At the GGA-PBEsol level, BaSc₂As₂ in I4/mmm shows a volume of 25.8 Å³/atom.

According to LDA, indium on the zinc site (In(Zn)) (6-fold site) in Ti₃Zn₃N in Fd3̄m (1 in 12) (remark: doubtful: it includes the strain energy of another functional's geometry) has a substitution energy of 0.51 eV.

At the r²SCAN level, Sr substituting for Sc in Ba2Sc2O5 in P4/mmm (1 in 8) shows a lattice constant a of 4.191 Å, a lattice constant c of 8.442 Å, a mean distance from the doped site to its 5 nearest neighbours of 2.393 Å and a change in volume per atom of 4.529 %.

At the HISS level, cubic perovskite SrSiO₃ shows a calculated widest gap near the Fermi level of 6.290 eV and a calculated gap between filled and empty levels of 6.290 eV.